Computed values

RhCl₃(ads) on O-precovered Rh(111) with an O areal density of 9.9 × 10^14 cm⁻², in-plane cell area 1.01 nm²
functional: rev-vdW-DF2
remark: the layer rearranges into a higher form than its reference, and a lower one may exist; the search may have missed a lower arrangement of the layer
d_min(Rh_ads-Rh_surf): 2.52 Å
d(Cl_ads–Rh_surf), shortest: 2.35 Å
longest intra-adsorbate Rh-Cl bond length: 2.34 Å